Computed values

| Compound | System | Theory | Remark | Calculated mean energy of the fourth-lowest impurity band in the gap (above the valence band edge) [eV] | Calculated bottom of the fourth-lowest impurity band in the gap (above the valence band edge) [eV] | Calculated top of the fourth-lowest impurity band in the gap (above the valence band edge) [eV] | Filling of the fourth-lowest impurity band in the gap [%] | Share on Pb of the fourth-lowest impurity band in the gap [%] | Share on Pb's neighbors of the fourth-lowest impurity band in the gap [%] |
|---|---|---|---|---|---|---|---|---|---|
| 4H-SiC (P63mc) with Pb on 6.25% of the C sites (3.0×10²¹ cm⁻³) | periodic array of neutral dopants, site beside 4 Si (hexagonal), at the undoped r2SCAN lattice, site symmetry 3m, no spin-orbit coupling | HSE06 on r2SCAN geometries | not checked against measurements; the structure may be peculiar to so small a cell; another form is close in energy, and other methods may prefer it; the doped cell is a semimetal | 3.24 | 2.67 | 3.77 | 11 | 33 | 24 |